Calculated properties

## YCl2 + iPr⁺ fragmentation channel of gaseous Y(iPr)Cl2 under electron impact, with 2 e⁻ outgoing
CCSD(T)//ωB97X-D3(BJ) results
remark: not checked against measurements
thermochemical threshold at 0 K: 10.07 eV

## the gas-phase dissociative ionization e⁻ + As(NEtMe)2(OH) → As(NEtMe)(OH)⁺ + NEtMe + 2 e⁻
B2GP-PLYP-D3(BJ)//ωB97X-D3(BJ) results
remark: not checked against measurements
thermochemical threshold at 0 K: 8.66 eV

## process e⁻ + BH2(NiPr2) → BH2 + NiPr2⁻ (dissociative attachment, gas phase)
PBE0-D3(BJ)//ωB97X-D3(BJ) results
remark: not checked against measurements
thermochemical threshold at 0 K: 4.80 eV

## gas-phase dissociative ionization e⁻ + NbCl5(NMe3) → NbCl4(NMe3)⁺ + Cl + 2 e⁻
r2SCAN-D4//ωB97X-D3(BJ) results
remark: not checked against measurements
thermochemical threshold at 0 K: 9.93 eV

## gas-phase dissociative electron attachment e⁻ + WHEt5 → WEt5 + H⁻
r2SCAN-D4//ωB97X-D3(BJ) results
remark: not checked against measurements
thermochemical threshold at 0 K: 1.47 eV

## gas-phase dissociative electron attachment e⁻ + SeCl(NHtBu) → Se(NHtBu) + Cl⁻
CCSD(T)//ωB97X-D3(BJ) results
remark: not checked against measurements
thermochemical threshold at 0 K: -0.99 eV

## the gas-phase dissociative electron attachment e⁻ + P(NH2)(NHtBu)2 → P(NHtBu)2 + NH2⁻
B2GP-PLYP-D3(BJ)//ωB97X-D3(BJ) results
remark: not checked against measurements
thermochemical threshold at 0 K: 2.70 eV

## gas-phase dissociative electron attachment e⁻ + RuH(iPr-amd)(CO)2 → Ru(iPr-amd)(CO)2⁻ + H, iPr-amd: N,N'-diisopropylacetamidinato
ωB97M-V//ωB97X-D3(BJ) results
remark: not checked against measurements
thermochemical threshold at 0 K: 1.21 eV

## gas-phase ion-pair formation e⁻ + MnCp(CO)(OH2) → MnCp(CO)⁻ + H2O⁺ + e⁻
PBE0-D3(BJ)//ωB97X-D3(BJ) results
remark: not checked against measurements; a ground state's spin is unsure
thermochemical threshold at 0 K: 12.04 eV

## gas-phase dissociative ionization e⁻ + Zr(OMe)4(PH3) → Zr(OMe)4 + PH3⁺ + 2 e⁻
ωB97M-V//ωB97X-D3(BJ) results
remark: not checked against measurements
thermochemical threshold at 0 K: 9.92 eV

## the gas-phase dissociative ionization e⁻ + MgCp(tBu) → Mg(tBu) + Cp⁺ + 2 e⁻
PBE0-D3(BJ)//ωB97X-D3(BJ) results
remark: not checked against measurements
thermochemical threshold at 0 K: 11.64 eV

## gas-phase ion-pair formation e⁻ + SiF3(hmds) → SiF3⁻ + hmds⁺ (rearranged) + e⁻, hmds: bis(trimethylsilyl)amido
B2GP-PLYP-D3(BJ)//ωB97X-D3(BJ) results
remark: not checked against measurements
thermochemical threshold at 0 K: 8.63 eV